[r2SCAN meta-GGA] amorphous Fe0.69Hf0.17B0.14 (remark: a learned potential made the glass): harmonic heat capacity (500 K) = 0.339 J/(g K), harmonic heat capacity (600 K) = 0.343 J/(g K)
[r2SCAN+rVV10] amorphous Ge0.07Te0.38Se0.55 (remark: a learned potential made the glass): harmonic heat capacity (500 K) = 0.254 J/(g K), harmonic heat capacity (600 K) = 0.255 J/(g K)